orthorhombic Au2Cu [Cmcm, No. 63] (-1% biaxial strain in the (001) plane) was studied in PET-MAD-S 1.6 (machine-learned potential), where its E(ε) − E(0) equals 1.277 meV per atom and its mean in-plane stress (negative in compression) equals -1.308 GPa.